DFT results

| Compound | Symmetry | System | Theory | Remark | Result |
|---|---|---|---|---|---|
| AgCd2InS4 | No. 121 | F-on-S substitution | r²SCAN+rVV10 with HSE06 band edges | - | (+/-) charge transition level above the VBM 1.57 eV; (+/-) charge transition level below the CBM 0.19 eV |
| Suzuki phase Na6CdCl8 | - | H interstitial | DD-RSH-CAM | - | (+/-) charge transition level above the VBM 5.31 eV; (+/-) charge transition level below the CBM 2.79 eV |
| β-Ga2O3 | No. 12 | S–O complex (S_O–O_i) | PBE0 | S_O–O_i(+2) has rearranged away from the named sites | (2+/0) charge transition level above the VBM 2.61 eV |
| CdGa4P4S | No. 160 | F-on-S substitution | r²SCAN with HSE06 band edges | further charges may be stable | (+/-) charge transition level above the VBM 1.20 eV; (+/-) charge transition level below the CBM 1.16 eV |
| La3InO6 | No. 36 | Mg-on-La substitution, Wyck. 8b, frac. coords. 0.2 0.39 0.04 | r²SCAN with HSE06 band edges | further charges may be stable | (+/-) charge transition level above the VBM 1.41 eV; (+/-) charge transition level below the CBM 2.87 eV |
| 4H-SiC | P63mc | Sc on Si's site next to interstitial O | DFT-HSE06 | - | (+/0) charge transition level above the VBM 0.26 eV; (+/0) charge transition level below the CBM 2.88 eV; (0/-) charge transition level above the VBM 1.15 eV; (0/-) charge transition level below the CBM 1.99 eV; (-/3-) charge transition level above the VBM 2.88 eV; (-/3-) charge transition level below the CBM 0.26 eV |
| bixbyite In2O3 | - | C–Si complex (C_O–Si_In) | DFT-HSE06 | the host may rearrange around C_O–Si_In(+7); C_O–Si_In(+7) may not be converged; C_O–Si_In(+5) has rearranged away from the named sites; C_O–Si_In(+5) may not be converged | (7+/5+) charge transition level above the VBM 0.88 eV; (7+/5+) charge transition level below the CBM 1.72 eV |
| KTP-type KGeO(PO4) | - | C-on-O substitution, 4a (0.11, 0.81, 0.53) | DD-RSH-CAM | - | (2+/+) charge transition level above the VBM 3.68 eV; (2+/+) charge transition level below the CBM 4.58 eV; (-/2-) charge transition level above the VBM 6.89 eV; (-/2-) charge transition level below the CBM 1.37 eV |
| SrCuTeF | No. 129 | F vacancy | r²SCAN with HSE06 band edges | - | (+/0) charge transition level above the VBM 1.17 eV; (+/0) charge transition level below the CBM 1.37 eV; (0/-) charge transition level above the VBM 2.36 eV; (0/-) charge transition level below the CBM 0.18 eV |
| NaPO3 | P-1 | C on O's site, site 2i at 0.13 0.91 0.24 | DFT-HSE06 | further charges may be stable | (2+/0) charge transition level above the VBM 2.45 eV; (2+/0) charge transition level below the CBM 4.76 eV; (0/-) charge transition level above the VBM 3.76 eV; (0/-) charge transition level below the CBM 3.44 eV; (-/2-) charge transition level above the VBM 5.54 eV; (-/2-) charge transition level below the CBM 1.66 eV |
| AgGeSiP3 | No. 8 | Si vacancy | DFT-HSE06 | - | (0/-) charge transition level above the VBM 0.04 eV; (0/-) charge transition level below the CBM 0.27 eV; (-/2-) charge transition level above the VBM 0.18 eV; (-/2-) charge transition level below the CBM 0.13 eV |
| MgBe2Te3 | No. 9 | Li-on-Mg substitution | DFT-HSE06 | - | (0/-) charge transition level above the VBM 0.09 eV; (0/-) charge transition level below the CBM 2.67 eV |
| CaBi6V4O20 | No. 2 | Si-on-vanadium substitution, 2i position, fractional coordinates 0.34, 0.38, 0.25 | r²SCAN with HSE06 band edges | further charges may be stable | (0/-) charge transition level above the VBM 0.56 eV; (0/-) charge transition level below the CBM 3.42 eV |
| In3AlP4 | No. 215 | P-on-In antisite defect | DFT-HSE06 | - | (2+/+) charge transition level above the VBM 1.18 eV; (2+/+) charge transition level below the CBM 0.83 eV; (+/0) charge transition level above the VBM 1.34 eV; (+/0) charge transition level below the CBM 0.66 eV; (0/-) charge transition level above the VBM 1.85 eV; (0/-) charge transition level below the CBM 0.16 eV |
| Cu2SiS3 | No. 36 | S self-interstitial | DFT-HSE06 | further charges may be stable | (0/2-) charge transition level above the VBM 1.70 eV; (0/2-) charge transition level below the CBM 0.76 eV |
| InAl7N8 | No. 8 | N vacancy, Wyck. 4b, frac. coords. 0.03 0.27 0.19 | DD-RSH-CAM | further charges may be stable | (0/-) charge transition level above the VBM 4.90 eV; (0/-) charge transition level below the CBM 0.38 eV |
| InGaZnO4 | No. 10 | Al–N complex (Al_Zn–N_O), ordered alloy | DFT-HSE06 | Al_Zn–N_O(+5) has rearranged away from the named sites; Al_Zn–N_O(+5) may not be converged; the host may rearrange around Al_Zn–N_O(+5) | (5+/+) charge transition level above the VBM 0.57 eV; (5+/+) charge transition level below the CBM 2.42 eV |
| Ba2HfTiO6 | No. 99 | Ti-on-Hf antisite defect | DFT-HSE06 | further charges may be stable | (2+/0) charge transition level above the VBM 0.38 eV; (2+/0) charge transition level below the CBM 3.68 eV; (0/-) charge transition level above the VBM 3.62 eV; (0/-) charge transition level below the CBM 0.44 eV |
| IrV3O9 | C2/c | interstitial H | r²SCAN with HSE06 band edges | - | (+/0) charge transition level above the VBM 0.82 eV; (+/0) charge transition level below the CBM 0.84 eV |
| 2H-SnS2 | P-3m1 | Fe on Sn's site | r²SCAN+rVV10 with HSE06 band edges | further charges may be stable | (-/2-) charge transition level above the VBM 2.24 eV; (-/2-) charge transition level below the CBM 0.08 eV |
| delafossite CuAlO2 | No. 166 | Cl-on-O substitution | r²SCAN with HSE06 band edges | - | (+/0) charge transition level above the VBM 3.36 eV; (+/0) charge transition level below the CBM 0.12 eV |
| alpha-GaN | - | Ca–Zn complex (Ca_Ga–Zn_Ga) | DFT-r2SCAN | - | (-/2-) charge transition level above the VBM 0.97 eV |
| rhombohedral LaGaO3 | - | O vacancy | DFT-HSE06 | - | (2+/+) charge transition level above the VBM 3.44 eV; (2+/+) charge transition level below the CBM 2.03 eV; (+/0) charge transition level above the VBM 3.45 eV; (+/0) charge transition level below the CBM 2.02 eV; (0/2-) charge transition level above the VBM 5.03 eV; (0/2-) charge transition level below the CBM 0.44 eV |
| Ag2CdZn3Ga2S8 | No. 1 | Ga vacancy, 1a (0.49, 0.34, 1.0) | r²SCAN with HSE06 band edges | - | (-/2-) charge transition level above the VBM 1.71 eV; (-/2-) charge transition level below the CBM 0.95 eV; (2-/3-) charge transition level above the VBM 1.94 eV; (2-/3-) charge transition level below the CBM 0.72 eV |